gaseous AuS (name: gold monosulfide) was studied in ωB97M-V//ωB97X-D3(BJ), where its S 3p contribution to the orbital occupied by the extra electron at the optimized anion geometry equals 90 %, its Au 5d contribution to the orbital occupied by the extra electron at the optimized anion geometry equals 6 % and its r_rms of the extra electron's orbital in the relaxed anion equals 1.6 angstrom.
Within RPBE on r2SCAN geometries, amorphous Zr₆₁Ni₃₉ with one added Cu atom (largest-void insertion with ionic relaxation, mean of the per-site values) (remark: not checked against measurements; a learned potential made the glass) is found to have an insertion energy relative to bulk Cu of 0.14 eV.
A Ga atom (neighbours O at 1.87, 1.88, 1.89, 1.93 and 2.15 Å; nearest metal Ga at 3.10 Å) in amorphous oxide with a metal composition of In:Ga:Zn = 1:1:2 (defect-free, melt-quenched sample 4) was studied in r2SCAN ΔSCF (remark: not checked against measurements; a learned potential made the glass), where its E_B(Ga 2p) − ⟨E_B(Ga 2p, defect-free film)⟩ equals -0.11 eV.
Within ωB97X-D3(BJ), the gas-phase ligand exchange AlH(CH3)2 + SiH2I2 → AlH(CH3)I + SiH2ICH3 is found to have a distance between the newly bonded Al and I atoms in the first product of 2.46 angstrom, a Mayer bond order (MBO) of the newly formed Al–I bond in the first product of 1.16 and a Hirshfeld charge of Al in the first product of 0.49 e.
Li-B co-doped wurtzite ZnO with 25% Li and 25% B on the cation sites (fully relaxed, single Zn₂₄Li₁₂B₁₂O₄₈ SQS) was studied in r2SCAN+rVV10, where its average Bader charge of Zn equals 1.30 e, its average Bader charge of Li equals 0.89 e, its average Bader charge of B equals 2.42 e and its average Bader charge of O equals -1.48 e.
the transition state for diffusion of F into the Si-terminated C54-TiSi2(111) surface (axes a < b < c, the most weakly bound atom of an adsorbed layer of 10.3 F atoms/nm² (7 per cell), with the others left on the surface, between its most stable site on the surface and that up to 2.15 Å deep) was studied in rev-vdW-DF2 (remark: the clean surface is partly reconstructed; the layer reconstructs the surface, and other reconstructions may be lower; a whole plane shifted sideways, so it may depend on the slab's size; the saddle leads to a state with a displaced host atom), where its wavenumber ν̃ of the lower of two localised F modes across the path in a static lattice equals 202 cm⁻¹ and its higher frequency of the two F modes orthogonal to the reaction coordinate in a rigid host equals 394 cm⁻¹.
Within PBEsol ΔSCF on HSE06 geometries, an O atom (bonded to 2 Al at 1.71 to 1.76 Å with an angle of 150°; 2.1 Å into the amorphous Al2O3 from the interface) in a stack of As-terminated In₀.₅Ga₀.₅As(001)/Al₂O₃ heterostructure (remark: atoms' shifts narrowly missed their lab check; one small model of the interface; the alloy is an ordered stand-in) is found to have an O 1s chemical shift from the average binding energy in the bulk-like region of the amorphous Al₂O₃ of -1.67 eV, an O 1s XPS shift (initial-state part, referenced to the average peak position inside the amorphous Al₂O₃ film) of -1.15 eV and a final-state contribution to the O 1s core-level shift relative to the mean line inside the amorphous Al₂O₃ of -0.52 eV.
Mg-Nb co-doped h-BN-like GaN (25% Mg, 12.5% Nb of cation sites), constrained to be planar (fully relaxed, single Ga₃₀Mg₁₂Nb₆N₄₈ SQS) was studied in GGA-PBEsol (remark: not checked against measurements), where its energy relative to the wurtzite phase equals 190.5 meV per formula unit.
Within LAK on r2SCAN geometries, a Zn atom (bonded to 4 O; 3.51 Å from the defect) at an O vacancy holding one H (charge +1; as H on metal; the missing O was bonded to 1 In, 1 Ga and 1 Zn; nearest metals Ga at 1.6 Å, Zn at 2.0 Å, In at 2.4 Å, Zn at 3.5 Å and Zn at 3.7 Å) in amorphous oxide with a metal composition of In:Ga:Zn = 2:1:2 (remark: such values missed their lab check; a learned potential made the glass; the sign means little, as η is near 1) is found to have a ⁶⁷Zn NQCC (C_Q) of 16.0 MHz.
Co_4 on graphene (most stable configuration found, no reaction with the surface) was studied in r2SCAN+rVV10 (remark: this method missed its lab check), where its energy per atom to break the cluster up completely into isolated adatoms on the surface equals 1.43 eV, its energy cost of splitting off one atom as an isolated adatom equals 1.97 eV, its cohesive energy per atom of the adsorbed cluster, including its bonding to the surface, vs. free atoms (positive = bound) equals 2.24 eV and its binding energy relative to separate adsorbed clusters of 2 and 2 atoms (positive if bound) equals 1.98 eV.
Within ωB97M-V//PBE0-D3(BJ), the gas-phase reaction NbF5(NHMe2) → NbF5 + HNMe2 (remark: not checked against measurements) is found to have a bond dissociation enthalpy (BDE) at 298 K of 134.8 kJ mol⁻¹, a Δ_rG (298 K, 1 bar) of 85 kJ mol⁻¹, a Δ_rG (500 K, 1 bar) of 52 kJ mol⁻¹ and a Δ_rG (700 K, 1 bar) of 19 kJ mol⁻¹.
gaseous Ir(PF3)3 (name: tris(trifluorophosphine)iridium) was studied in ωB97X-D3(BJ), where its Hirshfeld charge q(Ir) equals -0.19 e, its least positive Hirshfeld charge on one trifluorophosphine ligand equals 0.06 e, its most positive Hirshfeld charge on one trifluorophosphine ligand equals 0.07 e, its Hirshfeld spin population ρ_spin(Ir) equals 0.62, its lowest Hirshfeld spin population on one trifluorophosphine ligand equals 0.12 and its highest Hirshfeld spin population on one trifluorophosphine ligand equals 0.13.
Within rev-vdW-DF2//r2SCAN+rVV10, the ligand transfer F* + Sn(acac)2 → acac* + SnF(acac), which hands acac to a top Al atom (originally bonded to 5 F) on α-AlF₃(011̄2) (CN = 5 site) (surface area of 1.92 nm² per cell) (remark: not checked against measurements) is found to have an energy of the separated products relative to the separated reactants of -1.34 eV, a final-state energy before desorption, relative to the separated reactants of -2.24 eV and a desorption energy of the product molecule of 0.90 eV.
cyclo[CH₂CH₂CH₂CHCH]* → cyclo[CH₂CH₂CHCHCH]* + H* on Al/Ni-terminated NiAl(110) was studied in harmonic transition-state theory on optB88-vdW//rev-vdW-DF2 (remark: the same calculation in rev-vdW-DF2 missed its lab check on barriers), where its log₁₀ of the forward rate constant k_f (s⁻¹) at 200 °C equals 0.6, its log₁₀ of the forward rate constant k_f (s⁻¹) at 300 °C equals 2.5, its log₁₀ of the forward rate constant k_f (s⁻¹) at 400 °C equals 3.9, its 300 °C reverse rate constant per site at unit coverages, log10(k/s⁻¹) equals 7.8 and its log10 γ at 300 °C, γ = reaction probability per gas-surface collision equals -8.7.
Within r2SCAN+rVV10, an isolated slab with 5 metal-atom layers built from bulk ferroelectric Pca21 ZrO₂ in the (010) orientation (polar c axis, bare surfaces) (remark: not checked against measurements; it may have no barrier to the lower form; only metastable) is found to have a surface stress component parallel to the 5.08 Å lattice vector (positive = tensile) of 3.15 N/m, a surface stress f_⊥ (perpendicular to the 5.08 Å cell edge, positive for tension) of 4.75 N/m and an abs. shear surface stress (along the 5.08 Å cell axis) of 4.68 N/m.
Within harmonic transition-state theory on RPBE//rev-vdW-DF2, the dissociation of Al(CH₃CH(CH₂)CH₃)F* into Al(CH₃CH(CH₂)CH₃)* and F* on Al/Ir-terminated IrAl(110) is found to have a log₁₀ of the forward rate constant k_f (s⁻¹) at 200 °C of 4.7, a log₁₀ of the forward rate constant k_f (s⁻¹) at 300 °C of 6.2, a log₁₀ of the forward rate constant k_f (s⁻¹) at 400 °C of 7.2 and a 300 °C reverse rate constant per site at unit coverages, log10(k/s⁻¹) of 11.3.